Formula	Space group	Functional	Mean distance from the Nb site to its 12 nearest neighbours [Å]
Cd₂In₃NbZn	C2/m	r²SCAN	3.002